Simulation summary

GW (G0W0@r²SCAN) run on tetragonal BaWO4, Hf-on-W substitution (HfW), 1 in 4 finished: calculated largest energy gap near the Fermi level = 4.308 eV, calculated HOMO-LUMO gap = 1.537 eV
DFT-HSE06 run on Ru3GeSi2 (No. 123), (110) slab, 6.2 Å film (remark: doubtful) finished: vacuum work function = 4.85 eV
DFT (LDA) run on RbCuF3, (100) film, about 12 Å thick, with H for the outermost F finished: magnetization M = 0.00 μ_B/atom
DFT-r2SCAN run on Hf2IrPd (C2/m), (001) surface, 19.9 Å film finished: vacuum work function = 4.27 eV
r²SCAN+D4 run on ordered Cd0.4Zn0.6S0.2Se0.8 (No. 5), (100) slab, 13.7 Å film finished: electron affinity = 4.43 eV
DFT-r2SCAN run on Y8Ag2Ga, (100) film, about 8 Å thick (on the ordered crystal's own axes), with Cu for the outermost Ag finished: D(E) averaged from about 0.2 eV below to about 0.2 eV above EF = 0.937 states/eV per atom
DFT-HSE06 run on Cs2RbScF6 (No. 225) finished: calculated minimum direct energy gap = 8.651 eV
DFT-r2SCAN run on AuSnBi (No. 156), (11-20) slab, 10.5 Å film (remark: doubtful: it includes the strain energy of another functional's geometry) finished: surface energy per unit area = 0.56 J m-2